SiO2-covered Si(001) (model #3), Si atom (bonded to 1 H at 1.45 Å, 2 O at 1.64 to 1.65 Å and 1 Si at 2.30 Å; bonded to the added H; 0.5 Å into the amorphous SiO2 from the interface) at a regular Si-Si bond with added 2 H (charge 0; 0.6 Å into the Si from the interface) in a stack by r2SCAN ΔSCF on HSE06 geometries (remark: atoms' shifts narrowly missed their lab check; one small model of the interface; atoms move off their sites; a lower structure may be missing; the frozen core made Si's shifts 12% too large in test molecules) -> XPS binding-energy shift of Si 2p from the same atom's defect-free value 0.33 eV